{"formula": "Mn2SrF6", "sg": "P-31m, No. 162", "xc": "HSE06", "VRH shear modulus G [GPa]": 24.36, "Young's modulus (Voigt–Reuss–Hill average) [GPa]": 64.90, "elastic modulus C11 [GPa]": 103.3, "elastic modulus C12 [GPa]": 56.51, "elastic modulus C13 [GPa]": 51.69, "elastic modulus C33 [GPa]": 69.39}
{"formula": "SnSi4Ge", "sg": "Cm", "xc": "PBEsol", "atomic volume [A^3/atom]": 22.5}
{"formula": "KLiCu2Br4", "sg": "I222", "xc": "PET-OMat-S (machine-learned potential)", "bulk modulus [GPa]": 10}
{"formula": "ordered Sr0.5Ca0.5SnO3", "sg": "Imm2, No. 44", "xc": "r2SCAN+D3(BJ)", "lowest optical phonon frequency at Γ (imaginary shown as negative) [1/cm]": 16.24, "mean electronic dielectric constant ε∞": 3.922, "long-wavelength index of refraction (isotropic average)": 1.980}
{"formula": "Hf2Rh", "sg": "P-3m1", "xc": "SevenNet-l3i5 (machine-learned potential)", "remark": "without LO-TO splitting", "highest Γ-point phonon frequency [1/cm]": 140}
{"formula": "Ge3S4Te2", "sg": "P3m1", "case": "on the lattice of Sn3S4Te2", "xc": "HSE06", "mean density of states in a window of roughly ±0.2 eV centred on EF [states/eV per atom]": 0.269}
{"formula": "Ca3SeC3", "sg": "Cmmm, No. 65", "case": "[010] axis strained uniaxially by +0.5%", "xc": "vdW-DF-C09", "remark": "without LO-TO splitting", "highest Γ-point phonon frequency [1/cm]": 1667}
{"formula": "PbCl4", "sg": "C2/c", "case": "at 4.5 GPa", "xc": "HSE06+D3(BJ)", "calculated lowest direct band-gap energy E_dir [eV]": 2.719}
{"formula": "ZnSrAs", "sg": "C2/m, No. 12", "xc": "PBEsol", "hole eff. mass (directional harmonic avg.) [m₀]": 0.476, "VRH shear modulus G [GPa]": 25.32, "Young's modulus (Voigt–Reuss–Hill average) [GPa]": 65.05, "VRH Poisson's ratio": 0.285, "longitudinal sound speed in the polycrystalline material [km/s]": 4.044}
{"formula": "NiAs-type SnIr", "case": "+1.5% isotropic strain within the (11-20) plane", "xc": "SOGGA", "remark": "without LO-TO splitting", "highest Γ-point phonon frequency [1/cm]": 180}
{"formula": "Tl2SCl4IBr", "sg": "I4mm, No. 107", "case": "lattice fixed to that of Cs2SCl4IBr", "xc": "PBEsol", "remark": "without LO-TO splitting", "highest Γ-point phonon frequency [1/cm]": 319}
{"formula": "NaK2H2F", "sg": "Cm, No. 8", "case": "+1.2% isotropic strain within the (001) plane", "xc": "PBEsol", "E_strain [meV atom⁻¹]": 0.740, "mean in-plane stress (negative in compression) [GPa]": 0.533}
{"formula": "ScNa2SbS4", "sg": "P2/m, No. 10", "xc": "r2SCAN", "formation energy per atom [eV/atom]": -1.40}
{"formula": "Cd4ZnSTe4", "sg": "R3m", "xc": "PBEsol", "lowest optical phonon frequency at Γ (imaginary shown as negative) [1/cm]": 21.62}
{"formula": "ZnMo4GeC2", "sg": "P-6m2, No. 187", "xc": "r2SCAN", "phonon-induced electrical resistivity parallel to the basal plane at 300 K [micro-ohm cm]": 26.54, "ρph(300 K) along c [micro-ohm cm]": 259.2, "EPC constant λ": 0.720, "mean free path le of conduction electrons at 300 K [nm]": 3.326}
{"formula": "CaTlSbBr2Cl4", "sg": "C2", "xc": "r2SCAN", "formation energy per atom [eV/atom]": -1.55}
{"formula": "Al4Ru5Nb", "sg": "P4/mmm, No. 123", "xc": "BEEF-vdW", "mean density of states in a window of roughly ±0.2 eV centred on EF [states/eV per atom]": 0.634}
{"formula": "Cu4YMg", "sg": "F-43m, No. 216", "xc": "HSE06", "lowest optical phonon frequency at Γ (imaginary shown as negative) [1/cm]": 116.7}
{"formula": "Hf3B4", "sg": "Immm, No. 71", "xc": "r2SCAN", "mean density of states in a window of roughly ±0.2 eV centred on EF [states/eV per atom]": 0.292}
{"formula": "Au2TaMg", "sg": "Pmmm, No. 47", "xc": "PBEsol", "atomic volume [A^3/atom]": 17.1}
{"formula": "ordered Mg0.5Cd0.5O", "sg": "R3m, No. 160", "case": "+3.6% isotropic strain within the (0001) plane", "xc": "HSE06", "calculated electronic band gap [eV]": 2.17}
{"formula": "HgSnSe", "sg": "Cmme", "case": "+2% biaxial strain in the (001) plane, other dimensions held", "xc": "LDA", "remark": "without LO-TO splitting", "highest Γ-point phonon frequency [1/cm]": 138}
{"formula": "ordered SnS0.25Te0.75", "sg": "R-3m, No. 166", "case": "[11-20] axis strained uniaxially by +1%", "xc": "r2SCAN0+SOC", "remark": "doubtful: the cells may be in different spin or electronic states, so their differences needn't come from the stated change", "calculated lowest direct band-gap energy E_dir [eV]": 0.471, "E_strain [meV atom⁻¹]": 0.355, "uniaxial stress (+ tensile, − compressive) [GPa]": 0.883}
{"formula": "La2PtTe", "sg": "R-3m", "xc": "LDA", "formation energy per atom [eV/atom]": -1.31}